DFT results

H6 Hf1 K2 (P-62m, hexagonal), K_i center
functional: r²SCAN with HSE06 band edges
(1+/0) thermodynamic transition level above the valence band edge: 3.91 eV
(1+/0) thermodynamic transition level below the conduction band edge: 0.98 eV

alpha-tellurium dioxide (P41212, tetragonal), O_i center
functional: r²SCAN with HSE06 band edges
remark: further charges may be stable
(0/2−) thermodynamic transition level above the valence band edge: 1.69 eV
(0/2−) thermodynamic transition level below the conduction band edge: 2.47 eV

Br2 F1 La2 N1 (Ibam, orthorhombic), V_La center
functional: HSE06
remark: further charges may be stable
(3+/2+) thermodynamic transition level above the valence band edge: 1.20 eV
(3+/2+) thermodynamic transition level below the conduction band edge: 2.56 eV
(2+/1+) thermodynamic transition level above the valence band edge: 2.00 eV
(2+/1+) thermodynamic transition level below the conduction band edge: 1.77 eV
(1+/3−) thermodynamic transition level above the valence band edge: 2.04 eV
(1+/3−) thermodynamic transition level below the conduction band edge: 1.73 eV

CsSbH2Cl8 (P-1), Mo on Sb's site
functional: DD-RSH-CAM
(1+/0) thermodynamic transition level above the valence band edge: 1.57 eV
(1+/0) thermodynamic transition level below the conduction band edge: 3.92 eV
(0/1−) thermodynamic transition level above the valence band edge: 3.42 eV
(0/1−) thermodynamic transition level below the conduction band edge: 2.07 eV

yttrium scandate (P63cm, hexagonal), O_i center
functional: r²SCAN with HSE06 band edges
(1+/0) thermodynamic transition level above the valence band edge: 0.79 eV
(1+/0) thermodynamic transition level below the conduction band edge: 4.09 eV
(0/2−) thermodynamic transition level above the valence band edge: 1.93 eV
(0/2−) thermodynamic transition level below the conduction band edge: 2.95 eV

alpha-Ga2O3, Tm on Ga's site
functional: r²SCAN with HSE06 band edges
remark: 4f levels left out
(1+/0) thermodynamic transition level above the valence band edge: 0.77 eV
(1+/0) thermodynamic transition level below the conduction band edge: 3.85 eV

Bi2 O10 Se3 (C2/c, monoclinic), C_O center, crystallographic site 8f, atomic coordinates (0.02, 0.23, 0.93)
functional: r²SCAN with HSE06 band edges
remark: further charges may be stable
(2+/0) thermodynamic transition level above the valence band edge: 2.58 eV
(2+/0) thermodynamic transition level below the conduction band edge: 2.41 eV

Ag2 Hg1 S2 Sn1 Te2 (C2, monoclinic), V_Ag center
functional: r²SCAN+rVV10 with HSE06 band edges
(0/1−) thermodynamic transition level above the valence band edge: 0.12 eV
(0/1−) thermodynamic transition level below the conduction band edge: 0.53 eV